First-principles data

At the HSE06 level, Sr$_2$Sb$_2$O$_4$BrCl (space group P-1) ((2,2) superlattice) shows a theoretical density of 4.483 g/cc, an average nearest-neighbor distance of 2.290 Å, an a of 7.077 Å, a b-axis length of 7.732 Å, a c of 8.339 Å and a mean Cl–neighbor distance (3 nearest neighbors) of 2.997 Å.